Computed values

| compound | method | result |
|---|---|---|
| Fm-3m BaO(100) on Fm-3m MgO(100) | r2SCAN+rVV10 with HSE06 band edges | valence band offset (BaO relative to MgO) 1.06 eV; conduction band offset (BaO relative to MgO) -2.41 eV |
| tetragonal SnO(001)/cubic Rb2S(110) heterostructure | r2SCAN+rVV10 with HSE06 band edges | valence band offset (SnO relative to Rb2S) 0.599 eV; conduction band offset (SnO relative to Rb2S) -2.12 eV |
| F-43m ZnTe(110) on Fm-3m YN(100), fit 2 | r2SCAN+rVV10 with HSE06 band edges | valence band offset (ZnTe relative to YN) 0.0702 eV; conduction band offset (ZnTe relative to YN) 1.04 eV |
| Fdd2 Ba3P4(010) on P63mc GaN(10-10) | r2SCAN+rVV10 with HSE06 band edges | valence band offset (Ba3P4 relative to GaN) 1.51 eV; conduction band offset (Ba3P4 relative to GaN) -0.620 eV |
| Fd-3m Si(111) on P4/nmm BaHBr(001) | r2SCAN+rVV10 with HSE06 band edges | valence band offset (Si relative to BaHBr) 1.90 eV; conduction band offset (Si relative to BaHBr) -1.06 eV |
| tetragonal MgAs4(100)/tetragonal Sr3Ti2O7(001) heterostructure, fit 2 | r2SCAN+rVV10 with HSE06 band edges | valence band offset (MgAs4 relative to Sr3Ti2O7) 0.911 eV; conduction band offset (MgAs4 relative to Sr3Ti2O7) -1.14 eV |
| orthorhombic KCuO2(010)/cubic BaSnO3(100) heterostructure, fit 2 | r2SCAN+rVV10 with HSE06 band edges | valence band offset (KCuO2 relative to BaSnO3) -0.346 eV; conduction band offset (KCuO2 relative to BaSnO3) 0.0124 eV |
| hexagonal CdS(11-20)/tetragonal NbO2(101) heterostructure | r2SCAN+rVV10 with HSE06 band edges | valence band offset (CdS relative to NbO2) -1.47 eV; conduction band offset (CdS relative to NbO2) -0.798 eV |